Computed values

* Au3WMg2 [P4/mmm]: SOGGA density of electronic states g(E) within roughly 0.2 eV on either side of the Fermi level 0.440 states/eV per atom